Simulation summary

amorphous HfO2 with 6.7×10¹⁴ OH/cm², reaction [C2H2N3]* + HfCl4 → Cl* + [C2H2N3]HfCl3* at a full inhibitor layer of 1,2,4-triazole (bound by triazole + OH* → C2H2N3* + H2O; 4.2 per nm²), 1.19 nm² periodic slab, gas held at 10 Pa by transition-state theory on optB88-vdW//r2SCAN+rVV10 (remark: not checked against measurements; from a constrained structure, not a true saddle; one patch of a glass that a learned potential made; the product can fall back, so it assumes a further step that takes 1 s; with estimated vibrations) => log10 of the net rate per site in s⁻¹, ignoring competing reactions (150 °C) 0.0, log10 of the net rate per site in s⁻¹, ignoring competing reactions (250 °C) -0.3, log10 of the net rate per site in s⁻¹, ignoring competing reactions (350 °C) -2.3
clean TiN(100), reaction [C8H17S]* + MoO2Cl2 → Cl* + [C8H17S]MoO2Cl* at a full inhibitor layer of 1-octanethiol (bound by OctSH → C8H17S* + ½ H2; 5.6 per nm²), less one molecule per cell,, lateral cell area: 1.78 nm² by optB88-vdW//r2SCAN+rVV10 (remark: not checked against measurements; other bonds change too; the reference layer relaxed to a lower form) => reaction energy (from the separated reactants to the separated products) 0.99 eV
bare Ru(0001), reaction [C4H9S]* + Si(OH)(OtBu)3 → OH* + [C4H9S]Si(OtBu)3 (Si(OH)(OtBu)3 = tris(tert-butoxy)(hydroxy)silane) at a full inhibitor layer of butanethiol (bound by BuSH → C4H9S* + ½ H2; 5.7 per nm²), 1.57 nm² cell, gas at 10 Pa by transition-state theory on r2SCAN+rVV10 (remark: not checked against measurements; a surface atom is drawn up, over an unknown barrier; an inhibitor lifts off the surface, over an unknown barrier; from a constrained structure, not a true saddle; its electronic state is in doubt; the final products' energy is unknown; with estimated vibrations) => log10 of the net rate per site in s⁻¹, ignoring competing reactions (150 °C) -92.0, log10 of the net rate per site in s⁻¹, ignoring competing reactions (250 °C) -74.8, log10 of the net rate per site in s⁻¹, ignoring competing reactions (350 °C) -63.2
methylated amorphous SiO2 (a model of SiOCH), with 2.8 Si-CH3 and 1.4 OH per nm², carrying the product of O-H* + CoCp(CO)2 → O-Co(CO)2* + CpH, H2 adsorbed, 1.45 nm² periodic slab, gas held at 10 Pa by transition-state theory on optB88-vdW//r2SCAN+rVV10 (remark: not checked against measurements; a structure isn't fully relaxed; one patch of a glass that a learned potential made; the slab may have a lower form) => log10 of the equilibrium fractional coverage by the intact molecule, ignoring reactions (250 °C) -9.4
W(110) (clean surface), reaction Mo(cht)(CO)3 → Mo(cht)(CO)2* + CO* (Mo(cht)(CO)3 = tricarbonyl(cycloheptatriene)molybdenum) at a full inhibitor layer of butanethiol (bound by BuSH → C4H9S* + ½ H2; 6.1 per nm²), lateral cell area: 1.48 nm² by optB88-vdW//r2SCAN+rVV10 (remark: not checked against measurements; from a constrained structure, not a true saddle; the inhibitors move aside, over an unknown barrier) => transition-state energy (relative to the separated reactants) 7.56 eV, shift of the transition-state energy by the inhibitor (inhibited less uninhibited surface, each at its best site) 12.38 eV